Calculated properties

Formula; Case; Functional; Remark; Lattice thermal conductivity at 300 K with defect scattering from the mass difference only [W/(m K)]
3C-silicon carbide; substitutional Pt on the C site, q = +1, 1 unpaired spin, defect density 1e20 cm⁻³, without phonon-carrier scattering; PBEsol (partly with r2SCAN force constants) + T-matrix and Boltzmann transport; "the same calculation in r2SCAN missed its lab check on dopants that give free carriers; leaves out scattering by the defect's spin or reorientation; from a small supercell, whose images affect the defect strongly; rough, as it relaxed to another structure than r2SCAN's; that move may be an artifact of one k-point; rough, as its distortion may be an artifact of one k-point"; 153